{"compound": "Cu2ZnSiSTe3", "space_group": "Cm, monoclinic", "method": "LAK", "remark": "doubtful: it includes the strain energy of another functional's geometry", "formation energy from the elements [eV atom⁻¹]": -0.33}
{"compound": "YSn", "space_group": "Cmcm", "method": "PBEsol", "wavenumber of the lowest-lying optical phonon at the Brillouin zone centre (negative if imaginary) [1/cm]": 71.56}
{"compound": "Sc2TiGaO", "space_group": "P4/mmm, tetragonal", "method": "SevenNet-0 (machine-learned potential)", "remark": "doubtful: it relaxed to a cell whose proportions differ from the given one's by over 8%", "B_0 [GPa]": 97}
{"compound": "AgAlTe2", "space_group": "P42/m", "method": "TPSS", "harmonic average of the effective mass of holes over crystal directions [mₑ]": 0.732}